First-principles data

At the HSE level, a two-dimensional (2D) nanosheet of MoW₂TeS₂Se₃ (remark: doubtful: it includes the strain energy of another functional's geometry) shows an alloy formation energy referenced to the corresponding W₂MoS₃Se₃ and W₂MoTe₃Se₃ sheets of 2.021 meV/atom.